| Compound | Symmetry | System | Functional | Remark | Result |
|---|---|---|---|---|---|
| RuCoNi₂Si₈ | R3̄m, #166 | - | HSE | - | calculated band gap E_g 0.00 eV |
| WTi₃O₈ | Immm, #71 | - | HSE | - | maximum local spin moment 1.073 μ_B |
| V₂Cu₃Pd₃ | Fmmm, #69 | - | MACE-MPA-0 (machine-learned potential) | - | minimum optical phonon frequency ω_min at the Γ point (imaginary modes negative) 61.32 cm^-1 |
| ScTiP₂ | R3̄m, #166 | - | LDA | - | calculated band gap E_g 0.00 eV |
| GeSiC | P3̄m1, #164 | - | rev-vdW-DF2 | - | formation energy per atom 0.13 eV per atom |
| Ti₄InAs₃ | P6₃/mmc, #194 | - | MACE-MPA-0 (machine-learned potential) | - | arithmetic mean of the Voigt and Reuss shear moduli 52.39 GPa; polycrystalline Young's modulus (Hill) 133.4 GPa; elastic stiffness coefficient c11 158.6 GPa; elastic stiffness coefficient c12 71.02 GPa; elastic stiffness coefficient c13 76.82 GPa; elastic stiffness coefficient c33 121.2 GPa |
| NbMo₃Se₇Te | P3m1, #156 | -2% biaxial strain in the (0001) plane | r²SCAN+D3(BJ) | - | atomic volume 20.7 Å^3/atom |
| CaMgAu₂Si₂ | P3̄m1, #164 | on the lattice of CaMgPd2Si2 | GGA-PBEsol | - | density of states within about 0.2 eV of the Fermi energy 0.315 states/eV per atom |
| RhCo₅Ni₄ | P3m1, #156 | - | GGA-PBEsol | - | density of states within about 0.2 eV of the Fermi energy 1.095 states/eV per atom; spin polarisation of the electronic states near the Fermi level -56.19 %; maximum local spin moment 1.766 μ_B |
| ordered Cd₀.₅Zn₀.₅S₀.₅Se₀.₅ | P6₃mc, #186 | +2% biaxial strain in the (10-10) plane | GGA-PBEsol | - | E_strained − E_unstrained 5.448 meV/atom; ⟨σ_∥⟩ (tension positive) 1.941 GPa |
| MnCo₂Ni | I4̄m2, #119 | - | LDA | - | minimum optical phonon frequency ω_min at the Γ point (imaginary modes negative) 223.5 cm^-1 |
| FeGeAl | I4mm, #107 | - | r²SCAN | - | net spin moment 0.33 μ_B/atom |
| VPdSi | Pnma, #62 | - | r²SCAN | - | density of states within about 0.4 eV of the Fermi energy 0.581 states/eV per atom; spin polarisation of the electronic states near the Fermi level 31.47 %; maximum local spin moment 1.098 μ_B |
| ordered Zn₀.₅Cd₀.₅S₀.₂₅Se₀.₅Te₀.₂₅ | Amm2, #38 | - | HSE | - | calculated band gap E_g 1.36 eV |
| Cu₅Au₂Al | I4/mmm, #139 | on the lattice of Cu5Zn2Al | r²SCAN | - | bulk modulus K 236 GPa |
| gallium tantalate (GaTaO₄) | Imm2, #44 | - | HSE | - | total-energy difference E − E(ordered Cmmm) 34.22 meV/atom |
| Pd₂Al₃ | P6₃/mmc, #194 | at 6 GPa | LAK | - | density of states within about 0.2 eV of the Fermi energy 0.363 states/eV per atom |
| CdHg3Zn4S8 | P3m1 | - | SevenNet-0 (machine-learned potential) | - | formation energy per atom -0.50 eV per atom |
| Rb₂PtC₆N₆ | P3̄1m, #162 | on the lattice of K2PtC6N6 | GGA-PBEsol | - | ⟨d_NN⟩ 1.448 Å; ⟨d_NN⟩ (Rb site, 6-fold coordination) 2.869 Å |
| YFeIn5 | P4/mmm | - | PET-OMat-S (machine-learned potential) | not the ground state | arithmetic mean of the Voigt and Reuss shear moduli 30.55 GPa; polycrystalline Young's modulus (Hill) 75.65 GPa; elastic stiffness coefficient c11 86.75 GPa; elastic stiffness coefficient c12 17.81 GPa; elastic stiffness coefficient c13 33.96 GPa; elastic stiffness coefficient c33 91.11 GPa |
| LuRu2BP | Cmcm | - | LDA | - | formation energy per atom -0.69 eV per atom |
| ordered Mg₀.₂₅Cd₀.₂₅Hg₀.₅Se | R3m, #160 | R3m order with 40% unlike pairs | HSE | - | calculated band gap E_g 0.83 eV |
| In3GaAl3P7 | R3m | - | SCAN | - | hole effective mass (harmonic mean over directions) 0.311 mₑ |
| Nb₂Ir₂GaBi | I4̄2d, #122 | - | HSE12s | without LO-TO splitting | highest optical phonon frequency at Γ 256 cm^-1 |
| Co₅Ir | P4/mmm, #123 | - | PBEsol+DMFT | - | largest persistent d-electron local moment in the paramagnet 0.841 μ_B; maximum instantaneous local moment of a d shell 1.633 μ_B; mass enhancement factor 2.161 |
| CdSbO₂F | P2₁/m, #11 | +1% uniaxial strain along [010] | HSE06+D3 | - | calculated direct gap E_g,dir 3.199 eV; hole effective mass (harmonic mean over directions) 0.830 mₑ; E_strained − E_unstrained 0.514 meV/atom; applied uniaxial stress (σ > 0 for tension) 1.011 GPa |
| Sr₂OsRhO₆ | R3̄, #148 | - | GGA-PBEsol | - | net spin moment 0.26 μ_B/atom |
| strontium pyrotantalate (Sr₂Ta₂O₇) | Cmc2₁, #36 | +2% biaxial strain in the (001) plane | r²SCAN | - | longest Sr bond length in the first coordination shell 2.927 Å; strain along the (001) plane normal -1.314 % |
| BaCuPb2 | Cmcm | - | GAM | - | density of states within about 0.2 eV of the Fermi energy 0.591 states/eV per atom |
| ordered Al₀.₅In₀.₂₅Ga₀.₂₅Se₀.₅S₀.₅ | Cm, #8 | Cm order with 67% unlike pairs | r²SCANh | - | calculated band gap E_g 2.35 eV |
| NaCaLaBr6 | P3 | - | GGA-PBEsol | - | crystallographic density D_x 4.623 g/cm³; ⟨d_NN⟩ 3.024 Å; cell parameter a 7.931 Å; length of lattice vector c 4.493 Å; ⟨d_NN⟩ (Ca site, 9-fold coordination) 3.100 Å |
| Y₂Ni₄AlSi₃ | P4̄m2, #115 | +0.8% biaxial strain in the (001) plane | GGA-PBEsol | doubtful | density of states within about 0.2 eV of the Fermi energy 0.533 states/eV per atom |